Calculated properties

* Al₂Pt (space group Fm-3m), Ir dopant on an Al site (Ir_Al), chemical potentials bounded by the elemental phases or spontaneous vacancy formation, competing compounds not considered: optB86b-vdW on r²SCAN geometries (remark: not checked against measurements) dissolution energy of Ir from bulk Ir (Pt-rich) 0.44 eV, dissolution energy of Ir from bulk Ir (Al-rich) 1.77 eV
* S adsorbed on clean Rh(100), coverage 7.0 nm⁻², in-plane supercell area: 1.15 nm2: r²SCAN+rVV10 (remark: its electronic state is in doubt; r2SCAN+rVV10's magnetism here may be an artefact; this method missed its lab check on level shifts) E_vac − EF 5.22 eV, Φ(modified) − Φ(unmodified) 0.02 eV
* hexagonal GaN, defect pair of a Zn dopant on a Ga site and a missing Ga atom (Zn_Ga–v_Ga), charge -1, spin 3/2, about C1 symmetry, nucleus: N with 2 Ga at 1.90 Å and 1 Zn at 1.97 Å, with the most spin: hybrid DFT (HSE06) PAW-sphere p spin population of the atom 0.537 electrons
* pristine Ru(0001) slab, band of the C-H stretch of CH bonded to two C and O (one mode per cell) at the reacting site after the step AlMe2(OiPr) → AlMe(OiPr)* + Me*, slab model with a cell area of 1.0 nm²: r²SCAN+rVV10 (remark: the product may have lower forms) average length of the bonds undergoing the stretching vibration 1.106 Å, Cartesian IFC between the bonded atoms in the bond direction 25.7 eV/Å²
* monoclinic ZrO2 (space group P21/c), H on O's site, threefold O site, charge -1, no free-carrier scattering, 1e20 defects/cm³, 300 K, relaxation-time approximation: r²SCAN + T-matrix and Boltzmann transport (remark: this method missed its lab check on dopants that give free carriers; the defect's scattering is probably a little low; the change in the bonds probably reaches beyond the atoms calculated; the host's anharmonic force constants fit less well than usual; sensitive to a small gap between the defect's levels) upper cutoff frequency for 50% of the cumulative phonon thermal conductivity 2.7 THz, phonon MFP at 50% thermal conductivity accumulation 24 nm
* a shorted capacitor of wurtzite Al0.67Sc0.33N (0001) between Pt(111) electrodes, 8 cation planes thick, ordered alloy with zigzag chains of the rarer cation, fcc Pt strained to fit the film, abrupt single-domain model, with Hf in place of all the outermost cations at its top interface, polarized away from the top interface: TASK on r²SCAN+rVV10 geometries (remark: not checked against measurements) internal electric field along the film normal (positive along the polarization) -3.7 MV/cm
* gaseous WClBr4, name: tetrabromochlorotungsten: G0W0@ωB97X-D3(BJ)//ωB97X-D3(BJ) (remark: not checked against measurements) vertical ionization energy from occupied level 1 (counted from the HOMO, degenerate levels as one) 8.5 eV, vertical ionization energy from occupied level 2 (counted from the HOMO, degenerate levels as one) 9.8 eV, vertical ionization energy from occupied level 3 (counted from the HOMO, degenerate levels as one) 10.2 eV, vertical ionization energy from occupied level 4 (counted from the HOMO, degenerate levels as one) 10.5 eV, vertical ionization energy from occupied level 5 (counted from the HOMO, degenerate levels as one) 10.7 eV, vertical ionization energy from occupied level 6 (counted from the HOMO, degenerate levels as one) 10.8 eV
* reaction ScCp2Cl(g) + SiH3CH3(g) → ScSi(s) + 29/14 CpH(g) + 9/14 CH4(g) + HCl(g): CCSD(T) with measured sublimation enthalpies and rev-vdW-DF2's formation energy of the solid reaction enthalpy at 298 K 2.83 eV
* fluorinated bixbyite Y2O3(111), with 3.1 bridging F per nm², after adsorbing 0.5 HF per nm², 1.94 nm² cell: r²SCAN+rVV10 mean net atomic charge (Bader) before modification, surface Y that gains 1 added F neighbors 2.22 e, q_Y from Bader analysis, averaged over surface Y with 1 bonded added F, after modification 2.25 e, pre-modification mean length of intact back-bonds to F and O at surface Y sites that receive 1 added F 2.282 Å, ⟨d⟩ after modification (intact back bonds to F and O, surface Y with 1 added F) 2.318 Å
* wurtzite AlN co-doped with Ca (8.33% of cation sites) and Ti (8.33% of cation sites), ε = -1% (biaxial), (0001) film, Al₄₀Ca₄Ti₄N₄₈ SQS supercell, collective wurtzite-to-wurtzite inversion via the layered-hexagonal geometry: DFT (LDA) (remark: not checked against measurements) polarisation switching barrier 401.2 meV per formula unit, energy difference between the reversed and initial states at fixed dopant positions 14.0 meV per formula unit, spontaneous polarization Ps (half the switched charge along c) 132.7 μC/cm²
* non-crystalline In–Ga–Zn oxide with [In]:[Ga]:[Zn] = 2:1:3, In atom (bonded to 5 O; to 6 O without the defect; 2.34 Å from the defect) at an O vacancy (charge 0; the missing O was bonded to 3 In and 1 Zn; nearest metals In at 2.2 Å, In at 2.3 Å, Zn at 2.4 Å, Zn at 3.2 Å and Zn at 3.2 Å): DFT (r2SCAN) (remark: such values missed their lab check, which had only other elements; a learned potential made the glass; it may ionize in a larger cell; includes a lasting rearrangement of the glass) ¹¹⁵In C_Q -237 MHz, asymmetry parameter η of the electric field gradient tensor 0.66
* beta-Ga₂O₃ (space group C2/m), defect pair of a N dopant on an O site and a missing O atom (N_O–v_O), at O sites with 4 Ga neighbors (average 2.01 Å) and 3 Ga neighbors (average 1.87 Å), spin moment 1 μB in the +2 charge state and 0 μB in the +1 charge state, with the +1 charge state in a metastable structure: HISS (remark: such barriers missed their lab check, and real ones can be far lower) electron capture barrier Eb (classical, CCD, initial charge state q = +2) 0.30 eV, ΔEb for e⁻ capture (Marcus), initial charge state +2 0.30 eV
* amorphous Ga-Zn oxide (Ga:Zn = 2:1), O atom (bonded to 3 Ga; 2.80 Å from the defect) at an O vacancy (charge 0; the missing O was bonded to 2 Ga and 1 Zn; nearest metals Ga at 1.4 Å, Ga at 1.5 Å, Zn at 2.1 Å, Zn at 3.1 Å and Ga at 3.1 Å): DFT (r2SCAN) (remark: not checked against measurements; a learned potential made the glass; with the core hole its sign may differ) ΔEB(O 1s, initial state) with respect to the pristine-film O average -0.05 eV, initial-state ΔBE(O 1s) vs. the same atom without the defect -0.15 eV
* distorted cubic TaN(100) without adsorbates, O atom (bonded to 2 Ta of the surface) of adsorbed atomic O, surface coverage 0.65 nm⁻²: r²SCAN+rVV10 (remark: the thin slab distorts; the surface is metastable, as it has a lower form; a lower magnetic state wasn't used; a bond of the surface opens) O–Ta(surf) bond length 1.94 Å, vertical distance above the highest heavy atom of the adsorbate-free surface 1.4 Å
* amorphous gallium-zinc oxide (1:2 Ga:Zn), O atom (bonded to 2 Ga and 1 Zn; 3.84 Å from the defect) at an O vacancy (charge 0; the missing O was bonded to 1 Ga and 2 Zn; nearest metals Ga at 1.5 Å, Zn at 1.5 Å, Zn at 1.9 Å, Ga at 3.0 Å and Zn at 3.3 Å): LAK on r²SCAN geometries (remark: such values missed their lab check; a learned potential made the glass) NQCC C_Q for ¹⁷O 4.18 MHz
* Ir(acac)* → Ir(CH₃C(O)CHC(CH₂)O)* + H* on Ir(100), acac: acetylacetonate: harmonic transition-state theory on RPBE//rev-vdW-DF2 decadic logarithm of the forward rate coefficient in s⁻¹ at 200 °C 6.7, decadic logarithm of the forward rate coefficient in s⁻¹ at 300 °C 7.8, decadic logarithm of the forward rate coefficient in s⁻¹ at 400 °C 8.6, lg(k_rev/s⁻¹) at 300 °C, site-normalised, unit coverages 3.4